Computed values

Formula  Symmetry  Case  Functional  Remark  Minimum optical phonon frequency ω_min at the Γ point (imaginary modes negative) [cm-1]
ordered Ge0.125Si0.875  Pmm2  +3% [100]/[010] shear strain  GGA-PBEsol  -  102.7
TlGaSe2  -  sheet  GGA-PBEsol  -  38.82
CdI2 (cadmium diiodide)  -  2D form  r²SCAN  -  30.01
Cd2AsCl  -  2D form  LDA  doubtful: the k-mesh, or the interpolation on it, may be too coarse  34.66
Zr5CN4  R-3m  -  PET-OMat-S (machine-learned potential)  -  97.96
Li2SnWS6  R3  -  PET-OMat-S (machine-learned potential)  -  11.80
Ir2NbMoO8  Pm  -  PET-OMat-S (machine-learned potential)  -  -79.66
ScPb2BiO6  Amm2  -  GGA-PBEsol  -  -59.75